CaAl₂O₄ (space group C2/c) by r²SCAN -> crystallographic density D_x 3.46 g/cc, decomposition energy (negative if stable) 35 meV/atom, cohesive energy 6.24 eV/atom; vs measured: CaAl2O4 (P21/c): density = 2.98 g/cm³
NdSb₄Te₄ (space group P3̄m1) by r²SCAN+rVV10 -> volume per atom 32.9 Å³ per atom
CaPtSi₃ (space group I4mm) by r²SCAN -> heat of formation -0.68 eV/atom
AuReO₄ (space group Cmcm) by GGA-PBE -> volume per atom 23.1 Å³ per atom
Nb₃Cu₂As₄ (space group R3m) by r²SCAN -> crystallographic density D_x 7.74 g/cc, cohesive energy 4.73 eV/atom, electronic DOS g(E_F) 0.327 per eV per atom
Mn3Pd5 (space group Cmmm) by GGA-PBE -> crystallographic density D_x 9.70 g/cc, decomposition energy (negative if stable) 2 meV/atom, cohesive energy 4.05 eV/atom, electronic DOS g(E_F) 0.45 per eV per atom
Cr₃SeBr₇ (space group P3m1) by r²SCAN+rVV10 -> net magnetization 0.82 μB/atom
AgScTe₂ (space group R3̄m) by HSEsol -> calculated energy band gap 0.94 eV